DFT results

Calculations on neutral Au_Ru in AuNb6Ru (space group Pm-3, no. 200) (32-atom cell, from the pure elements) with DFT-LDA (remark: doubtful: it includes the strain energy of another functional's geometry) yield an E_form of 0.07 eV.
With r2SCAN meta-GGA, we obtain for CaO4Y (space group Cm, no. 8) a lattice constant a of 6.658 angstrom, a lattice parameter b of 3.795 angstrom, a cell parameter along the c axis of 6.438 angstrom, a volumetric mass density of 3.969 g/cm3, an average nearest-neighbor distance of 1.936 angstrom and an average distance from Ca to its 7 nearest neighbors of 2.420 angstrom.
With GGA-PBEsol, we obtain for the (010) surface plane of O4TiV (space group P21/m, no. 11) (3.7 Å film) a largest local spin magnetic moment μ_spin of 0.695 μ_B.
Calculations on CaCuIn (space group P-62m, no. 189) with r²SCAN+SOC yield a density of states N(E) averaged over approximately EF ± 0.2 eV of 0.518 states/eV per atom.
With OFR2, we obtain for neutral Al_Mg (14-fold site) in AlLa5Mg4 (space group P4/mmm, no. 123) (40-atom cell, from the pure elements) (remark: doubtful: it includes the strain energy of another functional's geometry) an E_form of -0.51 eV.
Calculations on HfZn3Zr12 (space group P4/mmm, no. 123) with SOGGA yield a density of states N(E) averaged over approximately EF ± 0.4 eV of 1.061 states/eV per atom.
With BEEF-vdW, we obtain for Co3Cu4Ni3 (space group P3m1, no. 156) a density of states N(E) averaged over approximately EF ± 0.4 eV of 0.832 states/eV per atom, a spin polarisation near the Fermi level of -49.68 % and a largest local spin magnetic moment μ_spin of 1.731 μ_B.
With DFT-LDA, we obtain for the (100) surface plane of Al3PtRu2 (space group Cmmm, no. 65) (8.4 Å film) (remark: doubtful: it includes the strain energy of another functional's geometry) an E_surf of 2.59 J m⁻².
With GGA-PBEsol, we obtain for GaPd2RhSc4 (space group R-3m, no. 166) a density of states N(E) averaged over approximately EF ± 0.4 eV of 0.635 states/eV per atom.
Calculations on the (11-20) surface plane of YSeF (yttrium fluoroselenide) (space group P63/mmc, no. 194) (3.9 Å film) with r²SCAN+SOC yield an E_vac − E_CBM of 4.84 eV.
Calculations on the (10-10) surface plane of AsMgRu (space group P-62m, no. 189) (5.8 Å film) with r²SCAN+SOC yield an E_surf of 1.51 J m⁻².
With optB88-vdW, we obtain for Pd4Sr3Y (space group Cm, no. 8) (remark: doubtful: it includes the strain energy of another functional's geometry) an energy relative to the composition-weighted average of YPd and SrPd in their Cmcm forms of 25.46 meV/atom.
Calculations on Cd2MgO3 (space group Cc, no. 9) with PET-OMAD-S (machine-learned potential) yield a cell volume per atom of 14.6 Å³ per atom.
With vdW-DF-C09, we obtain for the (100) surface of BaAg2SnS2Se2 (space group C2) (12.3 Å film) an E_vac − E_VBM of 5.00 eV.
With r2SCAN meta-GGA, we obtain for Au_Pd (site 2 of 3) in BiLa2Pd4Sb3 (space group P-4m2, no. 115) (1 in 16) a substitution energy of 0.69 eV.
With r2SCAN meta-GGA, we obtain for the (110) surface plane of Co2MgZr3 (space group P4/mmm, no. 123) (8.6 Å film) a calculated band-gap energy of 0.00 eV.
With GGA-PBEsol, we obtain for As_Ge in BaGe2Rh2 (space group I4/mmm, no. 139) (25% As) a density of states N(E) averaged over approximately EF ± 0.4 eV of 0.442 states/eV per atom.
With GGA-PBEsol, we obtain for Ni_Rh (next to 8 Rh and 4 V) in GaRh6V (space group P4/mmm, no. 123) (1 in 24) a density of states N(E) averaged over approximately EF ± 0.4 eV of 0.901 states/eV per atom.
Calculations on Bi_Te (site 1 of 4) in Pd3SSeTe4 (space group Cm, no. 8) (1 in 12) with HSEsol yield a density of states N(E) averaged over approximately EF ± 0.4 eV of 0.340 states/eV per atom.
Calculations on CMoNRuV2 (space group C2, no. 5) with SevenNet-l3i5 (machine-learned potential) yield a cell volume per atom of 11.5 Å³ per atom.
With vdW-DF2, we obtain for Ta_Sc (next to 7 Ga) in Ga3PdSc4 (space group Pmm2, no. 25) (1 in 16) a density of states N(E) averaged over approximately EF ± 0.4 eV of 0.835 states/eV per atom.
With GGA-PBEsol, we obtain for the (100) surface plane of Al2PtYZn (space group I4mm, no. 107) (10.2 Å film) a calculated band-gap energy of 0.00 eV.
With GGA-PBEsol, we obtain for Cs2RbFeF6 (space group Fm-3m) a largest local spin magnetic moment μ_spin of 4.041 μ_B.
Calculations on neutral Co_Ru (site 2 of 2) in Al6CoRh2Ru3 (space group Immm, no. 71) (24-atom cell) with HSE06 hybrid DFT yield a density of states N(E) averaged over approximately EF ± 0.4 eV of 0.200 states/eV per atom.
With r²SCAN+rVV10, we obtain for a neutral Pb vacancy in CaPb4S5 (space group I4/m) (30-atom cell, from the pure elements) an E_form of 2.89 eV.
Calculations on the (110) surface plane of In2SSe (space group Pmn21, no. 31) (11.4 Å film) with r²SCAN+D4 yield an E_surf of 0.53 J m⁻².
Calculations on neutral Sb_i in As2Ga6P3Sb (space group Pmm2, no. 25) (24-atom cell, from the pure elements) with r2SCAN meta-GGA yield an E_form of 4.14 eV.
Calculations on neutral v_Ge (site 2 of 3) in Ge3Si8Sn3 (space group R3m, no. 160) (42-atom cell) with HSE06 hybrid DFT yield a calculated energy gap between occupied and unoccupied states of 0.000 eV.
With rVV10, we obtain for a sheet of DySI (space group Pmmn) (1 layer) (remark: not the ground state) an E_vac − E_CBM of 6.20 eV.
With EAM (force field), we obtain for Ag2Cu3Pt (space group R3m, no. 160) a lowest optical-branch frequency at the BZ center (negative for an imaginary mode) of 35.60 cm-1.
With optPBE-vdW, we obtain for Mg_Sr in BaO6Sc2Sr2 (space group I4/mmm, no. 139) (1 in 6) a calculated widest band gap in the vicinity of the Fermi level of 2.116 eV and a calculated energy gap between occupied and unoccupied states of 2.116 eV.
Calculations on the (110) surface plane of tetragonal cerium dicarbide (7.9 Å film) with GGA-PBEsol yield an E_surf of 0.85 J m⁻².